DFT results

As measured, unstrained ZrCaO3 (orthorhombic perovskite, Pnma) has a refractive index of 2.05 (at 589 nm, least principal value). When ZrCaO3 (R-3c, #167) (lattice parameters set to SrZrO3 values) is calculated with r2SCAN, the lowest optical phonon at the zone centre (negative if imaginary) is -128.5 cm⁻¹, the mean electronic relative permittivity is 4.247, the long-wavelength refractive index (mean over directions) is 2.061 and the birefringence (extraordinary less ordinary index) is -0.044.

We ran PET-MAD-S 1.6+D3(BJ) (machine-learned potential) on GaIn3N2As2 (Cm, #8) ((010) plane strained biaxially by +1%) and found that its lowest optical phonon at the zone centre (negative if imaginary) is 55.07 cm⁻¹.

When KCuCl2 (R-3m) (+2% biaxial strain in the (0001) plane, other dimensions held) is calculated with PBEsol, the lowest optical phonon at the zone centre (negative if imaginary) is 78.40 cm⁻¹, the mean electronic relative permittivity is 2.264, the long-wavelength refractive index (mean over directions) is 1.505 and the birefringence (extraordinary less ordinary index) is 0.143.

When Zn2Mg3O5 (R-3m, #166) ((0001) plane strained biaxially by -0.8%) is calculated with PBEsol, the lowest optical phonon at the zone centre (negative if imaginary) is 92.89 cm⁻¹, the mean lattice thermal conductivity at 300 K is 10.72 W/(m K), the lattice thermal conductivity across the c axis at 300 K is 12.55 W/(m K), the lattice thermal conductivity along the c axis at 300 K is 7.049 W/(m K) and the mean lattice thermal conductivity at 300 K with a single isotope of each element is 11.02 W/(m K).

We ran r2SCAN on Hg3BeSe2Te2 (Pmm2) and found that its lowest optical phonon at the zone centre (negative if imaginary) is 14.06 cm⁻¹.

When K2NiF4-type Ca2SiO4 (I4/mmm, #139) ((100) plane strained biaxially by +1%) is calculated with PET-OMat-S (machine-learned potential), the lowest optical phonon at the zone centre (negative if imaginary) is 192.8 cm⁻¹.

We ran MACE-MPA-0 (machine-learned potential) on AlGaPtRu (F-43m, #216) and found that its lowest optical phonon at the zone centre (negative if imaginary) is 152.4 cm⁻¹.

When Rh7Ti (Fm-3m, #225) is calculated with SevenNet-l3i5 (machine-learned potential), the lowest optical phonon at the zone centre (negative if imaginary) is 46.33 cm⁻¹.

When ZrAgGa2 (P4/mmm) (at 1.5 GPa) is calculated with SG4, the lowest optical phonon at the zone centre (negative if imaginary) is 100.5 cm⁻¹.

When Cr2V (I4/mmm, #139) is calculated with PBEsol, the lowest optical phonon at the zone centre (negative if imaginary) is 252.5 cm⁻¹.

When ScAu4 (I4/m) (+2.4% uniaxial strain along [110]) is calculated with HSE06, the lowest optical phonon at the zone centre (negative if imaginary) is 72.26 cm⁻¹.

We ran r2SCAN on Ba2NaKBr6 (R3, #146) ((0001) plane strained biaxially by -0.75%) and found that its lowest optical phonon at the zone centre (negative if imaginary) is 39.44 cm⁻¹, its mean electronic relative permittivity is 2.671, its long-wavelength refractive index (mean over directions) is 1.634 and its birefringence (extraordinary less ordinary index) is -0.007.

When ZnO (+4.5% [1-100]/[11-20] shear strain) is calculated with PET-OMat-S (machine-learned potential), the lowest optical phonon at the zone centre (negative if imaginary) is 93.88 cm⁻¹.

We ran HSE06 on AuNi (P4/nmm, #129) (at 8 gigapascals) (remark: doubtful: the cell isn't fully relaxed) and found that its lowest optical phonon at the zone centre (negative if imaginary) is 77.70 cm⁻¹.

We ran PET-OMat-S (machine-learned potential) on anti-ReO3 Cu3N and found that its lowest optical phonon at the zone centre (negative if imaginary) is 93.70 cm⁻¹.

When Pb3V2NbMg6 (C2/m, #12) is calculated with MACE-MPA-0 (machine-learned potential), the lowest optical phonon at the zone centre (negative if imaginary) is 46.85 cm⁻¹.

When AuRbCsI (F-43m, #216) is calculated with r2SCAN, the lowest optical phonon at the zone centre (negative if imaginary) is 39.30 cm⁻¹.

When PtSi3C3Sn (Pm, #6) is calculated with r2SCAN, the lowest optical phonon at the zone centre (negative if imaginary) is 87.81 cm⁻¹.

We ran PBEsol on HfTiO4 (I41md) (+1.2% uniaxial strain along [001]) and found that its lowest optical phonon at the zone centre (negative if imaginary) is 52.37 cm⁻¹.

Experiment gives unstrained TiO2 (brookite, Pbca) a refractive index of 2.58. Experiment gives unstrained TiO2 (rutile, P42/mnm) an electronic permittivity of 7.33 (low temperature). When brookite TiO2 (-1.6% [001] uniaxial strain) is calculated with r2SCAN, the lowest optical phonon at the zone centre (negative if imaginary) is 122.8 cm⁻¹, the mean electronic relative permittivity is 6.399 and the long-wavelength refractive index (mean over directions) is 2.530.

We ran SevenNet-0 (machine-learned potential) on PtCaH4 (Immm, #71) (remark: doubtful: it relaxed to a cell whose proportions differ from the given one's by over 8%) and found that its lowest optical phonon at the zone centre (negative if imaginary) is -260.5 cm⁻¹.

When Cs2GeF2Cl4 (I4/mmm) is calculated with SevenNet-l3i5 (machine-learned potential), the lowest optical phonon at the zone centre (negative if imaginary) is -27.29 cm⁻¹.

We ran PBEsol on HgCd2SeTe2 (C2, #5) and found that its lowest optical phonon at the zone centre (negative if imaginary) is 26.78 cm⁻¹, its mean lattice thermal conductivity at 300 K is 0.532 W/(m K) and its mean lattice thermal conductivity at 300 K with a single isotope of each element is 0.533 W/(m K).

We ran rigid-ion Morse (force field) on Mg4ZnO5 (I4/m) and found that its lowest optical phonon at the zone centre (negative if imaginary) is 199.5 cm⁻¹.

We ran BEEF-vdW on Al3In4As2Sb5 (R3m, #160) (+3% [0001] uniaxial strain) and found that its lowest optical phonon at the zone centre (negative if imaginary) is 22.51 cm⁻¹.

We ran r2SCAN on Li2ScBiTe4 (P2/m) and found that its lowest optical phonon at the zone centre (negative if imaginary) is 37.30 cm⁻¹.

We ran r2SCAN on Cs2MoOF5 (I4mm) (-1.2% biaxial strain in the (001) plane) and found that its lowest optical phonon at the zone centre (negative if imaginary) is 60.06 cm⁻¹.

We ran MACE-MPA-0 (machine-learned potential) on Co2HfB2 (I4/mmm, #139) and found that its lowest optical phonon at the zone centre (negative if imaginary) is 156.8 cm⁻¹.

When rhombohedral graphite (C) (R-3m, #166) (+1.12% [1-100]/[11-20] shear strain) is calculated with LDA, the lowest optical phonon at the zone centre (negative if imaginary) is 881.3 cm⁻¹.

When Sc2TeSe3 (P1) (-3% biaxial strain in the (010) plane) is calculated with r2SCAN, the lowest optical phonon at the zone centre (negative if imaginary) is 52.22 cm⁻¹.

When Au2Ca2AsP (P3m1, #156) is calculated with PBEsol, the lowest optical phonon at the zone centre (negative if imaginary) is 21.75 cm⁻¹.

When InAl2PAs2 (I-4m2) (-1% uniaxial strain along [110]) is calculated with PBEsol, the lowest optical phonon at the zone centre (negative if imaginary) is 61.60 cm⁻¹, the mean lattice thermal conductivity at 300 K is 16.57 W/(m K), the lattice thermal conductivity across the c axis at 300 K is 19.41 W/(m K) and the mean lattice thermal conductivity at 300 K with a single isotope of each element is 16.59 W/(m K).